First-principles data

| compound | case | functional | remark | result |
|---|---|---|---|---|
| gas-phase reaction SiCl3(CH2CH2CH3) + SiH(NH2)3 → SiHCl2(CH2CH2CH3) + SiCl(NH2)3 | second reactant: a molecular model of a hydride on nitride; surface modeled: silicon nitride | transition-state theory with Eckart tunneling on PBE0-D3(BJ)//ωB97X-D3(BJ) | not checked against measurements | log10 of the high-pressure-limit rate constant (cm³ molecule⁻¹ s⁻¹) at 100 °C -32.3; log10 of the high-pressure-limit rate constant (cm³ molecule⁻¹ s⁻¹) at 200 °C -28.9; log10 of the high-pressure-limit rate constant (cm³ molecule⁻¹ s⁻¹) at 300 °C -26.6; log10 of the high-pressure-limit rate constant (cm³ molecule⁻¹ s⁻¹) at 400 °C -25.0 |
| the gas-phase oxidative addition Ru(C2H5)Cp(CO) + SiH2Cl2 → RuH(SiHCl2)(C2H5)Cp(CO) | - | transition-state theory with Eckart tunneling on ωB97M-V//ωB97X-D3(BJ) | this method missed its lab check on rates; may be far slower at low pressure | log10 of the high-pressure-limit rate constant (cm³ molecule⁻¹ s⁻¹) at 100 °C -20.7; log10 of the high-pressure-limit rate constant (cm³ molecule⁻¹ s⁻¹) at 200 °C -19.5; log10 of the high-pressure-limit rate constant (cm³ molecule⁻¹ s⁻¹) at 300 °C -18.7; log10 of the high-pressure-limit rate constant (cm³ molecule⁻¹ s⁻¹) at 400 °C -18.1 |
| addition reaction MoOCl4 + BCl3 → Mo(BCl2O)Cl5 in the gas phase | - | transition-state theory with Eckart tunneling on PBE0-D3(BJ)//ωB97X-D3(BJ) | not checked against measurements; may be far slower at low pressure | log10 of the high-pressure-limit rate constant (cm³ molecule⁻¹ s⁻¹) at 100 °C -22.5; log10 of the high-pressure-limit rate constant (cm³ molecule⁻¹ s⁻¹) at 200 °C -20.9; log10 of the high-pressure-limit rate constant (cm³ molecule⁻¹ s⁻¹) at 300 °C -19.9; log10 of the high-pressure-limit rate constant (cm³ molecule⁻¹ s⁻¹) at 400 °C -19.1 |
| metathesis reaction InF3 + Si2H6 → InHF2 + SiH3SiH2F in the gas phase | - | transition-state theory with Eckart tunneling on PBE0-D3(BJ)//ωB97X-D3(BJ) | not checked against measurements; overstated, as the saddle lies below the reactants | log10 of the high-pressure-limit rate constant (cm³ molecule⁻¹ s⁻¹) at 100 °C -12.3; log10 of the high-pressure-limit rate constant (cm³ molecule⁻¹ s⁻¹) at 200 °C -12.6; log10 of the high-pressure-limit rate constant (cm³ molecule⁻¹ s⁻¹) at 300 °C -12.8; log10 of the high-pressure-limit rate constant (cm³ molecule⁻¹ s⁻¹) at 400 °C -12.9 |
| metathesis reaction HfF4 + Si2H6 → HfHF3 + SiH3SiH2F in the gas phase | - | transition-state theory with Eckart tunneling on ωB97M-V//ωB97X-D3(BJ) | not checked against measurements | log10 of the high-pressure-limit rate constant (cm³ molecule⁻¹ s⁻¹) at 100 °C -26.6; log10 of the high-pressure-limit rate constant (cm³ molecule⁻¹ s⁻¹) at 200 °C -24.0; log10 of the high-pressure-limit rate constant (cm³ molecule⁻¹ s⁻¹) at 300 °C -22.2; log10 of the high-pressure-limit rate constant (cm³ molecule⁻¹ s⁻¹) at 400 °C -21.0 |
| the gas-phase oxidative addition Ru(cymene) + NH3 → RuH(cymene)(NH2) | cymene: p-cymene | transition-state theory with Eckart tunneling on ωB97M-V//ωB97X-D3(BJ) (ωB97X-V for some structures) | this method missed its lab check on rates; needs a change of spin, so may be far slower; may be far slower at low pressure | log10(k_∞/cm³ molecule⁻¹ s⁻¹) at 100 °C on the triplet surface -15.6; log10(k_∞/cm³ molecule⁻¹ s⁻¹) at 200 °C on the triplet surface -15.2; log10(k_∞/cm³ molecule⁻¹ s⁻¹) at 300 °C on the triplet surface -14.8; log10(k_∞/cm³ molecule⁻¹ s⁻¹) at 400 °C on the triplet surface -14.6 |
| oxidative addition reaction Pt(CH3)2(CO) + NH3 → PtH(CH3)2(NH2)(CO) in the gas phase | - | transition-state theory with Eckart tunneling on CCSD(T)//ωB97X-D3(BJ) | the same calculation in ωB97M-V missed its lab check on rates; may be far slower at low pressure; its basis overbinds saddles with such heavy atoms, so the barrier is probably too low | log10 of the high-pressure-limit rate constant (cm³ molecule⁻¹ s⁻¹) at 100 °C -26.1; log10 of the high-pressure-limit rate constant (cm³ molecule⁻¹ s⁻¹) at 200 °C -23.4; log10 of the high-pressure-limit rate constant (cm³ molecule⁻¹ s⁻¹) at 300 °C -21.6; log10 of the high-pressure-limit rate constant (cm³ molecule⁻¹ s⁻¹) at 400 °C -20.3 |
| the gas-phase ligand exchange SiCl(CH3)3 + Al(CH3)3 → Si(CH3)4 + Al(CH3)2Cl | - | transition-state theory with Eckart tunneling on PBE0-D3(BJ)//ωB97X-D3(BJ) | not checked against measurements | log10 of the high-pressure-limit rate constant (cm³ molecule⁻¹ s⁻¹) at 100 °C -28.1; log10 of the high-pressure-limit rate constant (cm³ molecule⁻¹ s⁻¹) at 200 °C -25.4; log10 of the high-pressure-limit rate constant (cm³ molecule⁻¹ s⁻¹) at 300 °C -23.6; log10 of the high-pressure-limit rate constant (cm³ molecule⁻¹ s⁻¹) at 400 °C -22.3 |
| insertion reaction SiH2I2 + SiCl2 → SiHCl2SiHI2 in the gas phase | - | transition-state theory with Eckart tunneling on CCSD(T)//ωB97X-D3(BJ) | the same calculation in ωB97M-V missed its lab check on rates; may be far slower at low pressure; its basis overbinds saddles with such heavy atoms, so the barrier is probably too low | log10 of the high-pressure-limit rate constant (cm³ molecule⁻¹ s⁻¹) at 100 °C -24.4; log10 of the high-pressure-limit rate constant (cm³ molecule⁻¹ s⁻¹) at 200 °C -22.4; log10 of the high-pressure-limit rate constant (cm³ molecule⁻¹ s⁻¹) at 300 °C -21.2; log10 of the high-pressure-limit rate constant (cm³ molecule⁻¹ s⁻¹) at 400 °C -20.2 |
| the gas-phase oxidative addition Ir(CH2CHCH2)(CO)3 + SiH2Cl2 → Ir(CH2CHCH2)(SiH2Cl)Cl(CO)3 | - | transition-state theory with Eckart tunneling on ωB97M-V//ωB97X-D3(BJ) | this method missed its lab check on rates; may be far slower at low pressure | log10 of the high-pressure-limit rate constant (cm³ molecule⁻¹ s⁻¹) at 100 °C -31.1; log10 of the high-pressure-limit rate constant (cm³ molecule⁻¹ s⁻¹) at 200 °C -27.7; log10 of the high-pressure-limit rate constant (cm³ molecule⁻¹ s⁻¹) at 300 °C -25.5; log10 of the high-pressure-limit rate constant (cm³ molecule⁻¹ s⁻¹) at 400 °C -23.9 |
| metathesis reaction AlH(CH3)2 + BCl3 → AlH(CH3)Cl + BCl2CH3 in the gas phase | - | transition-state theory with Eckart tunneling on CCSD(T)//ωB97X-D3(BJ) | not checked against measurements; overstated, as the saddle lies below the reactants | log10 of the high-pressure-limit rate constant (cm³ molecule⁻¹ s⁻¹) at 100 °C -16.6; log10 of the high-pressure-limit rate constant (cm³ molecule⁻¹ s⁻¹) at 200 °C -16.2; log10 of the high-pressure-limit rate constant (cm³ molecule⁻¹ s⁻¹) at 300 °C -15.9; log10 of the high-pressure-limit rate constant (cm³ molecule⁻¹ s⁻¹) at 400 °C -15.6 |
| abstraction In(CH3)3(g) + CH3(g) → In(CH2)(CH3)2(g) + CH4(g) | - | transition-state theory with Eckart tunneling on PW6B95-D3(BJ)//ωB97X-D3(BJ) | - | log10 of the high-pressure-limit rate constant (cm³ molecule⁻¹ s⁻¹) at 100 °C -17.9; log10 of the high-pressure-limit rate constant (cm³ molecule⁻¹ s⁻¹) at 200 °C -17.0; log10 of the high-pressure-limit rate constant (cm³ molecule⁻¹ s⁻¹) at 300 °C -16.3; log10 of the high-pressure-limit rate constant (cm³ molecule⁻¹ s⁻¹) at 400 °C -15.8 |
| WBr5 + Si2H6 → W(SiH3)Br4 + SiH3Br (silylation, gas phase) | - | transition-state theory with Eckart tunneling on PBE0-D3(BJ)//ωB97X-D3(BJ) | not checked against measurements; strong spin-orbit coupling is left out | log10 of the high-pressure-limit rate constant (cm³ molecule⁻¹ s⁻¹) at 100 °C -30.6; log10 of the high-pressure-limit rate constant (cm³ molecule⁻¹ s⁻¹) at 200 °C -27.5; log10 of the high-pressure-limit rate constant (cm³ molecule⁻¹ s⁻¹) at 300 °C -25.4; log10 of the high-pressure-limit rate constant (cm³ molecule⁻¹ s⁻¹) at 400 °C -23.9 |
| gas-phase reaction MoCl5 + Si(NH2)(OSiH3)3 → Mo(NHSi(OSiH3)3)Cl4 + HCl | second reactant: a molecular model of an amino group on oxide; surface modeled: silicon oxynitride | transition-state theory with Eckart tunneling on PBE0-D3(BJ)//ωB97X-D3(BJ) | not checked against measurements | log10 of the high-pressure-limit rate constant (cm³ molecule⁻¹ s⁻¹) at 100 °C -17.5; log10 of the high-pressure-limit rate constant (cm³ molecule⁻¹ s⁻¹) at 200 °C -17.4; log10 of the high-pressure-limit rate constant (cm³ molecule⁻¹ s⁻¹) at 300 °C -17.4; log10 of the high-pressure-limit rate constant (cm³ molecule⁻¹ s⁻¹) at 400 °C -17.3 |
| gas-phase protolysis Cu(iPr-amd) + N2H4 → Cu(NH2NH) + HiPr-amd | HiPr-amd: N,N'-diisopropylacetamidine, iPr-amd: N,N'-diisopropylacetamidinate | transition-state theory with Eckart tunneling on PW6B95-D3(BJ)//ωB97X-D3(BJ) | the same calculation in ωB97M-V missed its lab check on rates; in ωB97M-V at 300 °C it's limited by the products' separation, so only an upper bound; overstated, as the saddle lies below the reactants; the pair may be trapped as a complex | log10 of the high-pressure-limit rate constant (cm³ molecule⁻¹ s⁻¹) at 100 °C -18.4; log10 of the high-pressure-limit rate constant (cm³ molecule⁻¹ s⁻¹) at 200 °C -16.2; log10 of the high-pressure-limit rate constant (cm³ molecule⁻¹ s⁻¹) at 300 °C -14.8; log10 of the high-pressure-limit rate constant (cm³ molecule⁻¹ s⁻¹) at 400 °C -13.7 |
| gas-phase reaction WF6 + Si(CH3)(OSiH3)3 → W(CH3)F5 + SiF(OSiH3)3 | second reactant: a molecular model of a methyl; surface modeled: a low-k organosilicate | transition-state theory with Eckart tunneling on PBE0-D3(BJ)//ωB97X-D3(BJ) | not checked against measurements | log10 of the high-pressure-limit rate constant (cm³ molecule⁻¹ s⁻¹) at 100 °C -47.3; log10 of the high-pressure-limit rate constant (cm³ molecule⁻¹ s⁻¹) at 200 °C -40.8; log10 of the high-pressure-limit rate constant (cm³ molecule⁻¹ s⁻¹) at 300 °C -36.5; log10 of the high-pressure-limit rate constant (cm³ molecule⁻¹ s⁻¹) at 400 °C -33.4 |